HfBaGeCl [R3m, rhombohedral] by PET-MAD-S 1.6 (machine-learned potential) -> elastic constant C11 59.92 GPa, elastic constant C12 45.58 GPa, elastic constant C13 34.02 GPa, elastic constant C33 75.10 GPa, elastic constant C44 -14.71 GPa
Sn2Co3Pd3 [R-3m, rhombohedral] by PET-OMat-S (machine-learned potential) -> elastic constant C11 184.6 GPa, elastic constant C12 166.5 GPa, elastic constant C13 99.61 GPa, elastic constant C33 208.2 GPa, elastic constant C44 -2.95 GPa
Cu2KBN2 [I4/mmm, tetragonal] by DFT-LDA (remark: doubtful: the cell is unstable against strain in DFT) -> elastic constant C11 93.04 GPa, elastic constant C12 145.1 GPa, elastic constant C13 105.8 GPa, elastic constant C33 198.4 GPa, elastic constant C44 24.95 GPa
NbTaSc2O8 [I-4, tetragonal] by MACE-MPA-0+D3(BJ) (machine-learned potential) -> elastic constant C11 180.4 GPa, elastic constant C12 291.5 GPa, elastic constant C13 56.64 GPa, elastic constant C33 216.6 GPa, elastic constant C44 -16.83 GPa
HfGeO4 [P-4m2, tetragonal] by DFT (PBE) (remark: doubtful: the cell is unstable against strain in DFT) -> elastic constant C11 238.8 GPa, elastic constant C12 259.6 GPa, elastic constant C13 72.76 GPa, elastic constant C33 179.0 GPa, elastic constant C44 -663.7 GPa
PbNiCoFe [F-43m, cubic] by PET-OMat-S (machine-learned potential) -> elastic constant C11 99.39 GPa, elastic constant C12 130.5 GPa, elastic constant C44 6.41 GPa
Zr4CSb4 [I4/mmm, tetragonal] by PET-OMAD-S (machine-learned potential) -> elastic constant C11 88.03 GPa, elastic constant C12 43.93 GPa, elastic constant C13 58.61 GPa, elastic constant C33 125.0 GPa, elastic constant C44 -3.01 GPa
LuScO3 [P3m1] by DFT (PBE) (remark: doubtful: the cell is unstable against strain in DFT) -> elastic constant C11 265.8 GPa, elastic constant C12 153.7 GPa, elastic constant C13 104.8 GPa, elastic constant C33 178.8 GPa, elastic constant C44 79.32 GPa